orthorhombic Hf₂SiNi₄Ge₄ (No. 71)
functional: MACE-MPA-0 (machine-learned potential)
remark: without LO-TO splitting
highest optical phonon frequency at Γ: 255 cm⁻¹

NbNiPt (Pma2)
functional: DFT-PBEsol
remark: without LO-TO splitting
highest optical phonon frequency at Γ: 376 cm⁻¹

monoclinic C₆H₃F₃ (No. 15), under 6 GPa
functional: r2SCAN+D3(BJ)
remark: without LO-TO splitting
highest optical phonon frequency at Γ: 3317 cm⁻¹

Sc4RuPd2Zn (R-3m)
functional: PET-OMat-S (machine-learned potential)
remark: without LO-TO splitting
highest optical phonon frequency at Γ: 244 cm⁻¹

tetragonal intermetallic SrCoCuGa₂ (No. 123)
functional: MACE-MPA-0 (machine-learned potential)
remark: without LO-TO splitting
highest optical phonon frequency at Γ: 327 cm⁻¹

rhombohedral MnNiF₆ (manganese nickel fluoride) (No. 148)
functional: DFT-r2SCAN
remark: without LO-TO splitting
highest optical phonon frequency at Γ: 601 cm⁻¹

trigonal ZrSnPtS₆ (zirconium tin platinum sulfide) (No. 156)
functional: PET-MAD-S 1.6+D3(BJ) (machine-learned potential)
remark: without LO-TO splitting
highest optical phonon frequency at Γ: 370 cm⁻¹

orthorhombic carbon ditelluride (CTe₂) (No. 60), under 0.5 GPa
functional: PET-OMat-S+D3(BJ) (machine-learned potential)
remark: without LO-TO splitting
highest optical phonon frequency at Γ: 1050 cm⁻¹

GeSeTe, nanosheet, biaxially strained in plane by +0.5%
functional: DFT-PBEsol
remark: without LO-TO splitting
highest optical phonon frequency at Γ: 247 cm⁻¹

TiFe4Ir (F-43m)
functional: DFT-r2SCAN
remark: doubtful; without LO-TO splitting
highest optical phonon frequency at Γ: 442 cm⁻¹

tetragonal La₅KS₈ (lanthanum potassium sulfide) (No. 82)
functional: SevenNet-l3i5 (machine-learned potential)
remark: without LO-TO splitting
highest optical phonon frequency at Γ: 259 cm⁻¹

cubic intermetallic MnAu₂Sn (No. 225)
functional: PET-OMat-S (machine-learned potential)
remark: without LO-TO splitting
highest optical phonon frequency at Γ: 121 cm⁻¹